Within DFT-PBEsol, monoclinic Rb2PbZn2S4 [C2/m, #12] is found to have an average volume per atom of 25.4 Å^3/atom.
orthorhombic In3AlP2As2 [Amm2, #38] was studied in DFT-r2SCAN (remark: without LO-TO splitting), where its ω_max(Γ) equals 361 cm-1.
Within DFT-HSE06, rhombohedral BaSrAuZn [R3m, #160] is found to have a calculated band gap of 0.00 eV.
AgCr2BiF8 [I422] was studied in DFT-PBEsol, where its net magnetization equals 0.67 μB/atom.
trigonal Cd3HgZn2Se6 [P3m1, #156] was studied in optB88-vdW, where its average volume per atom equals 28.1 Å^3/atom.
rhombohedral MnCo3 [R-3m, #166] (fixed RuCo3 cell) was studied in DFT-PBEsol (remark: doubtful; without LO-TO splitting), where its ω_max(Γ) equals 216 cm-1.
orthorhombic Fr2AsP2 [Fmmm, #69] was studied in DFT-PBEsol, where its CBM effective mass equals 0.42 m₀.
hexagonal ZrS2 [P6_3mc, #186] was studied in PET-OMat-S+D3(BJ) (machine-learned potential), where its average volume per atom equals 22.0 Å^3/atom.
monoclinic Cd6SeS3Te2 [C2, #5] (under +2.4% shear between [100] and [010]) was studied in DFT-PBEsol, where its energy difference ΔE with respect to the unstrained lattice equals 1.068 meV/atom and its τ equals 0.506 GPa.
Within AM05, cubic ZrIn6 [Fm-3m, #225] is found to have a formation energy of -0.12 eV/atom.
Within DFT-HSE06, trigonal Ca3Mg2Cu2As4 [P-3m1, #164] (fixed Sr3Mg2Cu2As4 cell) is found to have a min. optical phonon freq. at Γ (imag. as negative) of 49.50 cm-1.
monoclinic Zr3SnO8 [Cm, #8] was studied in DFT-HSE06, where its calculated band gap equals 5.54 eV.
Within DFT-PBEsol, tetragonal PbSi5C6 [P-4m2, #115] is found to have an elastic constant C33 of 329.0 GPa, an elastic constant C44 of 175.3 GPa, a Poisson's ratio (Voigt–Reuss–Hill average) of 0.201, a vL (polycrystal) of 8.794 km/s, a transverse acoustic velocity vT in polycrystalline form of 5.381 km/s and a ΘD (elastic) of 785.7 K.
Within rVV10, rhombohedral ordered GeS0.5Te0.5 [R3m, #160] is found to have a calculated band gap of 0.62 eV.
Within rVV10, monoclinic KHI2 [C2/c, #15] is found to have a CBM effective mass of 0.33 m₀.
tetragonal Mn2GeTe4 [I-42m, #121] was studied in PBEsol+U, where its net magnetization equals 0.00 μB/atom.
orthorhombic PbMg2S2Se [Cmc2_1, #36] was studied in DFT-HSE06, where its calculated band gap equals 2.57 eV.
Within TPSSh, orthorhombic Ca2HgF6 [Immm, #71] is found to have a calculated band gap of 4.38 eV.
monoclinic RbKNa4H6 [C2/m, #12] was studied in DFT-r2SCAN, where its mean clamped-ion dielectric constant equals 2.741 and its polarization-averaged long-wavelength refractive index equals 1.656.
Within WC, tetragonal MgYAg2 [P4/mmm, #123] is found to have a N(E) within ~0.4 eV of EF of 0.631 states/eV per atom.
CuZn3Te4 [P-43m] was studied in HISS, where its N(E) within ~0.4 eV of EF equals 0.381 states/eV per atom.
tetragonal LaRu2SiP [I4mm, #107] was studied in mBEEF, where its N(E) within ~0.2 eV of EF equals 0.409 states/eV per atom.
Within SG4, monoclinic LuScIn4S8 [C2/m, #12] (-2% isotropic strain within the (010) plane) is found to have a N(E) within ~0.4 eV of EF of 0.385 states/eV per atom.
dreyerite (BiVO4) was studied in DFT-PBEsol, where its elastic constant C33 equals 284.5 GPa, its elastic constant C44 equals 35.37 GPa, its Poisson's ratio (Voigt–Reuss–Hill average) equals 0.362, its vL (polycrystal) equals 5.225 km/s, its transverse acoustic velocity vT in polycrystalline form equals 2.429 km/s and its ΘD (elastic) equals 335.9 K.